Computed values

Calculations on Mg at the Al position (site 1 of 4) in Al<sub>2</sub>GaN<sub>3</sub> [P3m1] (1 of 16 replaced) with r2SCAN (remark: doubtful: the moment doesn't fit the electron count, so bands are partly filled on this k-mesh) yield a total spin moment m<sub>s</sub> of the cell of 0.727 μ_B and a max. atomic spin moment m<sub>s</sub> of 0.133 μ_B. Calculations on Si substituting for Ga in A15 Nb3Ga [Pm-3n] (1 in 8) with rev-vdW-DF2 yield a near-Fermi-level density of states (DOS, window half-width ≈ 0.4 eV) of 1.228 states/eV per atom. With PBE+D3(BJ), we obtain for a sheet of Hf2Zr2S5Se3 [Cm] (2 layers) (remark: doubtful) an average electron effective mass of 0.37 mₑ. With PBEsol, we obtain for Ag at the Zn position (site 4 of 6) in MgO<sub>4</sub>Zn<sub>3</sub> [P3m1] (dopant: Ag, 16.7%) a total spin moment m<sub>s</sub> of the cell of 0.998 μ_B and a max. atomic spin moment m<sub>s</sub> of 0.466 μ_B. Calculations on a two-dimensional structure of OSn [Pmn2<sub>1</sub>] (1-layer) with rev-vdW-DF2 (remark: doubtful) yield an average electron effective mass of 0.57 mₑ. With PBEsol, we obtain for the (100) face of BiLiSeTe [Pmn2<sub>1</sub>] (6.7-Å-thick slab) a calculated band gap E<sub>g</sub> of 0.64 eV. Calculations on the (100) face of MnSiY [P4/nmm] (9.7-Å-thick slab) with PBEsol yield an E<sub>surf</sub> of 1.84 J/m^2. Calculations on Si substituting for Al in CuAlGe2P4 [I-4] (1 in 4) with PET-MAD-S 1.6 (machine-learned potential) yield a ΔE<sub>sub</sub> of 1.17 eV. Calculations on Hg substituting for Li in LiH [Fm-3m] (1 in 27) with WC yield a total spin moment m<sub>s</sub> of the cell of 0.911 μ_B and a max. atomic spin moment m<sub>s</sub> of 0.213 μ_B. With MS2, we obtain for S substituting for F in Ca3PbF8 [Pm-3m] (1 in 16) a total spin moment m<sub>s</sub> of the cell of 1 μ_B and a max. atomic spin moment m<sub>s</sub> of 0.353 μ_B. With PBE, we obtain for N<sub>2</sub>OSiTi [P2<sub>1</sub>] a ρ<sub>calc</sub> of 2.769 g/cm^3, a mean nearest-neighbour (NN) spacing of 1.722 Å, an a-axis lattice constant of 5.623 Å, a lattice parameter b of 5.069 Å, a c-axis lattice parameter of 5.691 Å and a β (conventional cell) of 117.5 degrees. Calculations on the (11-20) face of CGeSi<sub>4</sub> [P3m1] (5.5-Å-thick slab) with PBEsol yield an E<sub>surf</sub> of 1.06 J/m^2. With PBE0@PBE, we obtain for the (001) surface of GeSiO4 [P21] (14.3 Å film) a calculated band gap E<sub>g</sub> of 5.28 eV. In the lab, unstrained MoP (hexagonal, P-6m2) shows a = 3.222, c = 3.191 Å. Calculations on WC-type MoP (-0.8% biaxial strain in the (0001) plane) with PBE yield an a-axis lattice constant of 3.215 Å and a c-axis lattice parameter of 3.208 Å. With PBE+D3(BJ), we obtain for Hg at the Al position in AlInLi<sub>2</sub>Se<sub>4</sub> [I-4] (1 of 4 replaced) (remark: doubtful) a total spin moment m<sub>s</sub> of the cell of 0.363 μ_B and a max. atomic spin moment m<sub>s</sub> of 0.064 μ_B. In experiments on Ge2InSbTe5 (trigonal, P-3m1), the density is 6.4356 g/cm³ (X-ray density from lattice parameters). Calculations on Ge<sub>2</sub>InSbTe<sub>5</sub> [Cm] with PBE yield an a-axis lattice constant of 13.48 Å, a lattice parameter b of 6.108 Å, a c-axis lattice parameter of 9.895 Å, a ρ<sub>calc</sub> of 5.743 g/cm^3, a mean nearest-neighbour (NN) spacing of 2.811 Å and an average distance between In and its 6 nearest neighbours of 3.103 Å.